DFT results

Task: estimate the r2SCAN+U result for FeVO4 (ferric vanadate) (space group P3121).
Answer: net spin moment 0.0 μ_B/atom

Task: estimate the HSE06+D3 result for ordered Mg0.75Cd0.25Se (space group Pmn21).
Answer: net spin moment 0.0 μ_B/atom